First-principles data

r2SCAN+D3(BJ) gives trigonal Ti2Sn2S7Se (P3m1) (remark: doubtful: the gap is so narrow that the bands may be inverted) an effective mass of electrons of 1.09 m0.
r2SCAN+D3(BJ)-ATM predicts that orthorhombic C4H11NO2S (Pmn21) has an effective mass of electrons of 0.99 m0.
HSE06 hybrid DFT gives orthorhombic Pb2ZrSnO6 (Pmm2) (+2% biaxial strain in the (001) plane) an effective mass of electrons of 0.36 m0.
DFT (PBEsol) predicts that monoclinic Ge3Si7 (Cm) (on the lattice of Sn3Si7) (remark: doubtful) has an effective mass of electrons of 0.17 m0.
r2SCAN meta-GGA gives zinc-blende CdS (F-43m) an effective mass of electrons of 0.15 m0. In experiments on CdS (P63mc), the electron mass is 0.2 m_e (0 K).
DFT-LDA predicts that monoclinic NaCN (Cc) (at 0.5 GPa) has an effective mass of electrons of 0.85 m0.
HSE06 hybrid DFT predicts that orthorhombic BaTiO3 has an effective mass of electrons of 0.79 m0. In the lab, BaTiO3 (P4mm) shows an electron mass of 6.5 m_e (n-type).
DFT-LDA predicts that rhombohedral Sr2TiPbO6 (R3) (on the lattice of Sr2ZrPbO6) has an effective mass of electrons of 0.52 m0.
DFT (PBEsol) gives trigonal Ba3As2S8 (P-3m1) (-0.75% biaxial strain in the (0001) plane) an effective mass of electrons of 0.33 m0.
r2SCAN meta-GGA predicts that sigma-Ni2P2O7 (P21/c) (remark: not the ground state; doubtful) has an effective mass of electrons of 3.34 m0.
rMS-RPBEl gives monoclinic RuFeP4 (P2/m) an effective mass of electrons of 1.06 m0.
r2SCAN+rVV10 gives monoclinic CAsF5N2OSe2 (P21/c) an effective mass of electrons of 3.77 m0.
DFT (PBEsol) predicts that ScGaMgO4 (R3m) has an effective mass of electrons of 0.41 m0.
HSE12s predicts that rhombohedral RbInBiH (R3m) has an effective mass of electrons of 0.04 m0.
r2SCAN meta-GGA gives BaAl2GeO6 (R-3) an effective mass of electrons of 0.56 m0.
DFT (PBEsol) predicts that trigonal BaGdO6I (P312) has an effective mass of electrons of 0.57 m0.
r2SCAN meta-GGA gives orthorhombic Pb2MgS3 (Amm2) an effective mass of electrons of 0.26 m0.
HSE06 hybrid DFT gives trigonal KNaPH (P3m1) (-1.5% uniaxial strain along [11-20]) an effective mass of electrons of 0.29 m0.
MGGAC predicts that monoclinic Mg2CdSn3O6 (Cm) has an effective mass of electrons of 0.30 m0.
rSCAN gives monoclinic SrSbO3 (C2/m) an effective mass of electrons of 0.34 m0.
DFT (PBEsol) predicts that orthorhombic B6AlPSb6 (Imm2) has an effective mass of electrons of 0.32 m0.
r2SCAN meta-GGA predicts that 36H-SiC has an effective mass of electrons of 0.49 m0. In experiments on SiC (6H, P63mc), the electron mass is 0.69 m_e.
r2SCAN meta-GGA gives trigonal CdMg7S6Se2 (P3m1) (+3% biaxial strain in the (0001) plane, other dimensions held) an effective mass of electrons of 0.30 m0.
TASK gives orthorhombic Sb2TeO6 (Cmce) an effective mass of electrons of 0.44 m0.
rVV10 predicts that Nb2Re2S7Te (Pm) (+0.5% uniaxial strain along [010]) (remark: doubtful: two programs disagree under rVV10) has an effective mass of electrons of 1.93 m0.
DFT-LDA gives cubic Hg4P6N12O (I-43m) an effective mass of electrons of 0.82 m0.
DFT-LDA predicts that monoclinic CCl3F3Ge (C2/m) (on the lattice of CCl3F3Si) has an effective mass of electrons of 3.02 m0.
r2SCAN+D3(BJ) predicts that Hf2PtS2Se4 (Cm) (+2% uniaxial strain along [001]) has an effective mass of electrons of 1.68 m0.
r2SCAN meta-GGA predicts that triclinic Mg2V2O7 (P-1) (+3% biaxial strain in the (001) plane, other dimensions held) (remark: doubtful) has an effective mass of electrons of 4.34 m0.
r2SCAN meta-GGA gives Ba3RhC3N3 (P63/m) an effective mass of electrons of 0.72 m0.
mBJ gives monoclinic Ga2AlP3 (Cm) (remark: doubtful) an effective mass of electrons of 0.37 m0.
DFT-LDA predicts that Ba2Sc2O5 (P21/c) has an effective mass of electrons of 0.49 m0.